Compound	System	Method	Remark	Result
Ca–Sc pair (neutral atoms, isolated)	lowest-energy electronic solution found, interaction potential in units of the bare nucleus–nucleus Coulomb energy	scalar-relativistic r2SCAN	not checked against measurements	screening function (1.1 Å apart) 0.0105; screening function (1.2 Å apart) 0.00778; screening function (1.3 Å apart) 0.00575; screening function (1.4 Å apart) 0.00419; screening function (1.5 Å apart) 0.00302; screening function (1.6 Å apart) 0.00215
an isolated pair of neutral Mg and Hf atoms	lowest electronic state found, the interaction energy over the bare nuclei's repulsion	scalar-relativistic r2SCAN	not checked against measurements	screening function (0.25 Å apart) 0.165; screening function (0.3 Å apart) 0.126; screening function (0.35 Å apart) 0.0977; screening function (0.4 Å apart) 0.0773; screening function (0.45 Å apart) 0.0621; screening function (0.5 Å apart) 0.0502
Li–Ba pair (neutral atoms, isolated)	lowest-energy electronic solution found, interaction potential in units of the bare nucleus–nucleus Coulomb energy	scalar-relativistic r2SCAN	not checked against measurements	screening function (2.4 Å apart) 0.000435; screening function (2.6 Å apart) 0.000191; screening function (2.8 Å apart) -8.78e-05; screening function (3 Å apart) -0.000264
O–Xe pair (neutral atoms, isolated)	lowest-energy electronic solution found, interaction potential in units of the bare nucleus–nucleus Coulomb energy	scalar-relativistic r2SCAN	not checked against measurements	screening function (1.1 Å apart) 0.00766; screening function (1.2 Å apart) 0.00486; screening function (1.3 Å apart) 0.00299; screening function (1.4 Å apart) 0.00177; screening function (1.5 Å apart) 0.000991; screening function (1.6 Å apart) 0.000522
an isolated pair of neutral Br and Te atoms	lowest electronic state found, the interaction energy over the bare nuclei's repulsion	scalar-relativistic r2SCAN	not checked against measurements	screening function (1.3 Å apart) 0.00327; screening function (1.4 Å apart) 0.00235; screening function (1.5 Å apart) 0.00165; screening function (1.6 Å apart) 0.00111; screening function (1.8 Å apart) 0.000407; screening function (2 Å apart) 3.04e-05
Sr–Ru pair (neutral atoms, isolated)	lowest-energy electronic solution found, interaction potential in units of the bare nucleus–nucleus Coulomb energy	scalar-relativistic r2SCAN	not checked against measurements	screening function (1.4 Å apart) 0.00148; screening function (1.5 Å apart) 0.000909; screening function (1.6 Å apart) 0.000520; screening function (1.8 Å apart) 0.000109; screening function (2 Å apart) -6.46e-05; screening function (2.2 Å apart) -0.000123
Mo–Tc pair (neutral atoms, isolated)	lowest-energy electronic solution found, interaction potential in units of the bare nucleus–nucleus Coulomb energy	scalar-relativistic r2SCAN	not checked against measurements; r2SCAN's free Tc atom has a configuration that isn't the lowest in CCSD(T)	screening function (1 Å apart) 0.00682; screening function (1.1 Å apart) 0.00440; screening function (1.2 Å apart) 0.00278; screening function (1.3 Å apart) 0.00169; screening function (1.4 Å apart) 0.000949; screening function (1.5 Å apart) 0.000458
Xe–Re pair (neutral atoms, isolated)	lowest-energy electronic solution found, interaction potential in units of the bare nucleus–nucleus Coulomb energy	scalar-relativistic r2SCAN	not checked against measurements; lacks spin-orbit coupling, which matters here	screening function (1.2 Å apart) 0.00291; screening function (1.3 Å apart) 0.00212; screening function (1.4 Å apart) 0.00154; screening function (1.5 Å apart) 0.00111; screening function (1.6 Å apart) 0.000795; screening function (1.8 Å apart) 0.000415
S–Pb pair (neutral atoms, isolated)	lowest-energy electronic solution found, interaction potential in units of the bare nucleus–nucleus Coulomb energy	scalar-relativistic r2SCAN	not checked against measurements; lacks spin-orbit coupling, which matters here	screening function (1.6 Å apart) 0.000745; screening function (1.8 Å apart) 1.78e-05; screening function (2 Å apart) -0.000366; screening function (2.2 Å apart) -0.000539
an isolated pair of neutral Cd and Te atoms	lowest electronic state found, the interaction energy over the bare nuclei's repulsion	scalar-relativistic r2SCAN	not checked against measurements	screening function (2.4 Å apart) -4.43e-05; screening function (2.6 Å apart) -5.35e-05
an isolated pair of neutral O and Tl atoms	lowest electronic state found, the interaction energy over the bare nuclei's repulsion	scalar-relativistic r2SCAN	not checked against measurements	screening function (0.2 Å apart) 0.218; screening function (0.25 Å apart) 0.169; screening function (0.3 Å apart) 0.131; screening function (0.35 Å apart) 0.103; screening function (0.4 Å apart) 0.0824; screening function (0.45 Å apart) 0.0668
an isolated pair of neutral Ag and Hg atoms	lowest electronic state found, the interaction energy over the bare nuclei's repulsion	scalar-relativistic r2SCAN	not checked against measurements	screening function (0.9 Å apart) 0.00809; screening function (1 Å apart) 0.00574; screening function (1.1 Å apart) 0.00410; screening function (1.2 Å apart) 0.00293; screening function (1.3 Å apart) 0.00211; screening function (1.4 Å apart) 0.00150